Calculated properties

| compound | space group | functional | result | experimental value |
|---|---|---|---|---|
| Ag6GeO4(SeO4) | I4_1/amd | r2SCAN | ρ 6.70 g/cm3; energy above the convex hull of competing phases -9 meV/atom; cohesive energy of the solid 3.55 eV/atom | - |
| BaZn2O3 | Immm | r2SCAN | ρ 6.59 g/cm3; energy above the convex hull of competing phases 23 meV/atom; cohesive energy of the solid 4.28 eV/atom | - |
| Bi15Mg32PO72 | P3 | r2SCAN | ρ 6.22 g/cm3; energy above the convex hull of competing phases 28 meV/atom; cohesive energy of the solid 4.54 eV/atom | - |
| InBi | P4/nmm | r2SCAN+rVV10 | ρ 8.82 g/cm3; energy above the convex hull of competing phases 12 meV/atom; cohesive energy of the solid 2.62 eV/atom; D(E_F) 0.23 per eV per atom | - |
| zinc thiogallate | P-42m | r2SCAN | ρ 3.81 g/cm3; energy above the convex hull of competing phases 9 meV/atom; cohesive energy of the solid 3.59 eV/atom | ZnGa2S4 (thiogallate, I-4): density = 3.8 g/cm³ |
| CaCuIn3 | Pnma | r2SCAN+rVV10 | ρ 6.58 g/cm3; energy above the convex hull of competing phases 42 meV/atom; cohesive energy of the solid 3.20 eV/atom; D(E_F) 0.30 per eV per atom | - |
| ZrReSi | P-62m | r2SCAN | ρ 10.57 g/cm3; energy above the convex hull of competing phases -155 meV/atom; cohesive energy of the solid 6.74 eV/atom; D(E_F) 0.24 per eV per atom | - |
| Y3GaTe2 | I4/mmm | r2SCAN | ρ 5.74 g/cm3; energy above the convex hull of competing phases 58 meV/atom; cohesive energy of the solid 4.57 eV/atom; D(E_F) 0.37 per eV per atom | - |